Simulation summary

[DFT (r2SCAN)] Zn₅Pd₄Ta [P4/mmm]: N_5d(E_F) of Ta in states/(eV·Ta atom) = 0.87, N_4d(E_F) of Pd in states/(eV·Pd atom) = 0.14, N_3d(E_F) of Zn in states/(eV·Zn atom) = 0.009
[hybrid DFT (HSE06)] CaB₃O₆H [Pna2₁]: calculated minimum direct energy gap = 7.60 eV, calculated E_g^SOC = 7.55 eV
[DFT (r2SCAN)] Sn₂In₂Sr [R3̄m]: C11 = 62.7 GPa, C12 = 45.0 GPa, C13 = 15.2 GPa, C33 = 52.3 GPa, C44 = 11.3 GPa, C14 = 1.0 GPa
[hybrid DFT (HSE06)] Fe11Ga13O32 [P-1]: calculated band gap E_g = 1.04 eV